| compound | system | functional | remark | shortest Al-N bond distance [Å] | longest Al–N bond length [Å] | interatomic distance of the Al-F bond (substrate to adsorbate) [Å] |
|---|---|---|---|---|---|---|
| AlN(0001), with NH2 on three in four of the top Al atoms and NH3 on the rest | surface Al atom (bonded to 3 N, and to F of the adsorbate; 1.9 Å below the adsorbate-free surface's top heavy atom) beside reacted HF (split into F (on Al) and H (on N)), coverage 1.00 per nm² | r2SCAN+rVV10 | the slab has an unscreened polarization field; other products may be lower | 1.88 | 1.89 | 1.72 |